Simulation summary

formula, symmetry, functional, free path beyond which half of the heat is carried at 300 K by the Boltzmann equation in HSE06 [nm], share of the heat-carrying phonons' scattering that is by four-phonon collisions at 300 K by the Boltzmann equation in HSE06 [%], rise in the lattice thermal conductivity in HSE06 at 300 K with one isotope of each element [%]
CaTi2O4, Cmcm, hybrid DFT (HSE06), 36.1, 7.3, 1.1